Task: estimate the HSE06-D3(BJ)//r2SCAN+rVV10 result for the etch step HCl(g) → Cl (on 1 Zr) + H (on 1 O) (HCl splitting its H-Cl bond, starting over Zr and O) on hydroxylated monoclinic ZrO2(-111), with 2.3 terminal OH, 2.3 bridging OH and 2.3 H2O per nm² (1.33 nm² cell) (remark: not checked against measurements).
Answer: adsorption energy ΔE_ads of the unreacted species (more negative = more strongly bound) -0.40 eV, E_rxn (product minus isolated reactants) -1.68 eV and energy of the same dissociation relative to the separated reactants, product in its lowest-energy structure found even if bonded otherwise than in the equation -1.74 eV

Task: estimate the HSE06 hybrid DFT result for interstitial As in rhombohedral LaAlO3 in R-3c (remark: the guest may have taken a host atom's site).
Answer: shortest As–O separation, defect charge +5 1.74 Å and shortest As–Al separation, defect charge -3 2.22 Å

Task: estimate the harmonic transition-state theory on r2SCAN+rVV10//rev-vdW-DF2 result for CH3NCH2CH(CH3)O* dissociating to CH3CHCH2NCH3* + O* on Al/Cu-terminated θ-CuAl2(101) (remark: the same calculation in rev-vdW-DF2 missed its lab check on barriers).
Answer: decadic logarithm of the forward rate coefficient in s⁻¹ at 200 °C 4.6, decadic logarithm of the forward rate coefficient in s⁻¹ at 300 °C 6.1 and decadic logarithm of the forward rate coefficient in s⁻¹ at 400 °C 7.3

Q: What does r2SCAN-D4//ωB97X-D3(BJ) give for the reactant complex (RC) of the gas-phase abstraction reaction Al(N(CH3)2)3 + CH3 → Al(CH3NCH2)(N(CH3)2)2 + CH4 (2S+1 = 2) (remark: not checked against measurements)?
A: The H_rel (298 K, separated reactants as zero) is -111.9 kJ mol⁻¹.

Task: estimate the B3LYP-D4/C-PCM result for the oxidation of the Si-Si bond in the silicon cluster model SiH2(SiH3)-SiH3 by H2O2 in aqueous solution (1 extra explicit H2O, etchant concentration 1 mol/L, multi-step oxidative route) (remark: this method missed its lab check).
Answer: Gibbs free energy at 25 °C of the upper point relative to the lower point (points taken from the ωB97M-V barrier) 145.7 kJ mol⁻¹

Q: What does HISS give for a Ga vacancy with added 3 H near the interface of Al2O3 on GaN(0001) (0.8 Å into the GaN from interface 1, the Ga face, (0001), of GaN against Al2O3) (remark: one site in one model; the defect moves or rebonds away from this site; includes a wider rearrangement of the stack; an unsure charge correction; not checked against measurements)?
A: The energy released on binding 3 free H atoms at constant charge +4 is 11.51 eV and the binding energy w.r.t. 3 gas-phase H atoms (positive when bound), mid-gap Fermi level of GaN is 13.92 eV.

Q: What does ωB97M-V/SMD//B3LYP-D4 give for the first transition state in the aqueous cleavage of the Si-H bond of SiH3-H by HF2⁻ with NH4⁺ (3 further explicit waters, etchant at 1 mol/L, its parts already together, associative path; at this point: Si-F forms and 2 H transfers)?
A: The Si-H Wiberg bond order (bond to the leaving group) is 0.94, the IAO charge on the central Si atom is 0.65 e, the IAO atomic charge on the departing H atom is -0.17 e and the forming-bond Si–F Wiberg index is 0.18.

Task: estimate the HSE06 on r2SCAN geometries result for a Ga atom (bonded to 4 O; to 5 O without the defect; 2.59 Å from the defect) at interstitial H (charge -1; as a hydroxyl; nearest metals Ga at 2.3 Å, Ga at 2.5 Å, Ga at 2.6 Å, Ga at 2.7 Å and Ga at 2.7 Å) in amorphous ternary oxide containing indium and gallium in a mole ratio of 1 to 5 (remark: such values missed their lab check; a learned potential made the glass; metals trap two of the electrons, and in HSE06 such forms are almost never as stable as charge +1; includes a lasting rearrangement of the glass).
Answer: C_Q(⁷¹Ga) -15.4 MHz

Task: estimate the RPBE at r2SCAN's lattice result for N incorporated on the O sublattice complexed with P incorporated on the Si sublattice in zircon (ZrSiO4) (charge -2, Cs symmetry, local vibrational mode: the 2nd highest of 3, in a phonon gap) (remark: its lab check passed, but had no case like this).
Answer: harmonic frequency 763 cm^-1

Q: What does ωB97M-V/C-PCM//B3LYP-D4 give for wet HF etch of the B-O bond of [B(OH)3-OSiH3]⁻ (borosilicate-glass cluster) (dissociative route in 1 M etchant with 3 extra explicit solvent waters) (remark: this method missed its lab check)?
A: The Gibbs free energy of the reactant complex relative to the separated reactants at 25 °C is -4.2 kJ mol⁻¹, the relative Gibbs free energy of TS1 vs. separated reactants (B–O cleavage, 25 °C) is 8.2 kJ mol⁻¹, the G_rel of the intermediate (bond cleaved without replacement, T = 25 °C, isolated reactants as zero) is -34.6 kJ mol⁻¹, the ΔG_TS2 relative to the free reactants (B-F bond forming, T = 25 °C) is 3.3 kJ mol⁻¹ and the ΔG of the product complex vs. separated reactants (25 °C) is -20.7 kJ mol⁻¹.

Q: What does scalar-relativistic r2SCAN give for a two-atom system of uncharged Hf and Tl in free space (lowest electronic state found, interaction energy divided by the bare nuclear Coulomb repulsion) (remark: not checked against measurements; lacks spin-orbit coupling, which matters here)?
A: The φ(r = 1.2 Å) is 0.00192, the φ(r = 1.3 Å) is 0.00137, the φ(r = 1.4 Å) is 0.000988, the φ(r = 1.5 Å) is 0.000713, the φ(r = 1.6 Å) is 0.000512 and the φ(r = 1.8 Å) is 0.000251.

Q: What does TASK on r2SCAN+rVV10 geometries give for a short-circuited RuO2(100)/Hf0.5Zr0.5O2(001)/RuO2(100) capacitor with a polar Pca2_1 film and O-terminated electrodes (8 cation planes thick, ordered alloy, rutile RuO2 strained to fit the film, abrupt single-domain model, polarization counted from cubic fluorite, with 1 O added for each outermost cation at its top interface, at the bottom electrode) (remark: the same calculation in r2SCAN+rVV10 missed its lab check; carriers spilled into the film in r2SCAN+rVV10, so barriers and fields reflect a pinned band edge, not the interface; sensitive to spin; includes any change in the interface's bonding)?
A: The ΔΦB for electrons (P away from electrode − P toward electrode) is 1.77 eV.

Task: estimate the DFT (PBEsol) result for migration of the Sb interstitial in hafnon (hafnium silicate) (path: the lowest for long-range travel along one line, charge +3) (remark: not checked against measurements).
Answer: diffusion barrier 1.44 eV

Task: estimate the rev-vdW-DF2 result for the barrier-top configuration for N diffusion into stepped Mo(321) (5.4 N nm⁻² adsorbed layer with 3 atoms per cell, most weakly bound atom, between its lowest-energy site at depth 0 to 2.15 Å and that at depth 2.15 to 4.3 Å, other atoms of the layer left on the surface).
Answer: vertical position of N above the clean surface's outermost atoms -3.68 Å, N–Mo nearest-neighbour distance 1.94 Å, r(N···N) to the closest other N in the layer 4.49 Å and partial charge on N from Bader analysis -1.33 e

Q: What does TASK give for an O vacancy near the interface of HfO2/SiO2 on Si(001) (model 2) (2.8 Å into a-SiO2 from interface 3, where SiO2 meets HfO2 (second interface), site with 2 bonds to Si) (remark: one site in one model; the carrier is trapped on other atoms nearby; its rebonding leaves an atom further out short of a bond; the defect moves or rebonds away from this site; not converged with the cell's size; the same calculation in HSE06 missed its lab check)?
A: The defect effective U parameter centered on charge state +1 is -3.07 eV.

Task: estimate the r2SCAN on r2SCAN+rVV10 geometries result for a substrate-free ZrO2 film with a thickness of 6 cation layers, cut parallel to the (100) plane of the polar Pca21 crystal (polar axis along c, 1×2 supercell, clean surfaces, 2 Sm substituting for Zr in the second cation layer, 1 O vacancy, both per 51 Å² supercell) (remark: not checked against measurements).
Answer: solution energy of samarium for host + bixbyite Sm2O3 → Sm-doped host + monoclinic ZrO2 0.630 eV per Sm and change in vacuum-level discontinuity on dopant incorporation (surface near the dopants minus remote surface) -0.43 eV

Q: What does binary-encounter-Bethe (BEB) theory on Hartree-Fock orbitals with an ωB97M-V threshold give for gaseous BMe(OH) (name: hydroxo(methyl)boron) (remark: this method missed its lab check)?
A: The peak electron-impact TICS is 6.62 Å².

Q: What does ωB97X-D3(BJ) give for the transition state of the gas-phase abstraction Pt(CH3)2(cod) + O → Pt(cyclo[CH2CH2CHCHCH2CHCHCH])(CH3)2 + OH (triplet path; cod: 1,5-cyclooctadiene)?
A: The imag. freq. (abs. value) is 1893 cm^-1, the length of the additional Pt-O bond between the two reactants is 2.20 Å, the bond order (Mayer) of the additional Pt···O bonding interaction between the reactants is 0.62, the Hirshfeld charge of the first reactant fragment is 0.32 e and the sum of atomic spin populations over the first reactant is 1.11.

Task: estimate the HSE06 ΔSCF on r2SCAN+rVV10 geometries result for a surface Si atom (bonded to Si and Ge, and to O of the adsorbate; 0.6 Å below the adsorbate-free surface's top heavy atom) beside reacted O3 (split into 3 × O (on Si)) on clean Si0.5Ge0.5(100)-p(2×2) with buckled dimers (coverage = 0.82/nm2) (remark: one random arrangement of the alloy; other products may be lower; less sure, as electrons probably drifted into a level that the hole pulls down).
Answer: binding energy Eb of the silicon 2p3/2 level with respect to the vacuum level of the surface without adsorbates (calibrated to one measured line) 105.48 eV and Si 2p3/2 binding energy shift relative to the substrate peak 1.25 eV

Q: What does LAK on r2SCAN geometries give for an In atom (bonded to 6 O; 2.90 Å from the defect) at an O vacancy with one H 4.3 Å away (charge -1; as H on metal; the missing O was bonded to 2 In and 1 Ga; the metals nearest to the vacant site are In at 1.8 Å, In at 2.0 Å, In at 2.2 Å, In at 2.3 Å and In at 3.8 Å) in amorphous ternary oxide containing indium and gallium in a mole ratio of 2 to 1 (remark: such values missed their lab check, which had only other elements; a learned potential made the glass; it may ionize in a larger cell; metals trap two of the electrons, and in HSE06 such forms are almost never as stable as charge +1)?
A: The ¹¹⁵In C_Q is -279 MHz.

Q: What does r2SCAN meta-GGA give for O vacancy in the vicinity of the a-Al2O3/a-ZrO2 interface (a-ZrO2 side, 0.6 Å from interface 1, site with 3 Zr nearest neighbors) (remark: one site in one model; shallow levels aren't counted; a lower structure may be missing)?
A: The stable defect charge at EF − EV = 0, with EV that of a-ZrO2 is 2 e and the thermodynamically stable charge state for EF at the a-ZrO2 CBM is 0.00 e.

Q: What does a mean-field microkinetic model on rev-vdW-DF2 (worse than guessing on published processes) give for AB-type thermal ALD of Rh on the Rh(100) substrate with Rh(acac)(cod) (A) and SiH4 (B) (doses: 10 Pa for 2 s then 100 Pa for 10 s, with 5 s purges, acac: acetylacetonate, cod: 1,5-cyclooctadiene) (remark: this model missed its lab check; the model has no sink for the precursor's carbon, so any that stays limits growth; saturation is unsure, as dense layers rebuild the surface; no growth of Rh, with solid Si favoured; that may be false, as this functional puts deposition too far uphill)?
A: The net areal density of Rh atoms added per cycle at 100 °C is 0.00 atoms/nm², the net areal density of Rh atoms added per cycle at 200 °C is 0.00 atoms/nm², the net areal density of Rh atoms added per cycle at 300 °C is 0.00 atoms/nm² and the net areal density of Rh atoms added per cycle at 400 °C is 0.00 atoms/nm².

Task: estimate the HSE06 hybrid DFT result for Ti incorporated on the Mg sublattice in MgO (magnesium oxide) (charge state 0, spin S = 1, roughly C2h local symmetry).
Answer: total spin population on the Mg atoms 0.06 electrons, total spin population on the O atoms 0.26 electrons and total spin population on the Ti atoms 1.68 electrons

Q: What does r2SCAN+rVV10 give for antipolar orthorhombic (Pbca) ZrO2 with Se on 6.25% of the anion sites (stress-free, Zr32O60Se4 cell)?
A: The volume per cation site is 35.32 Å3.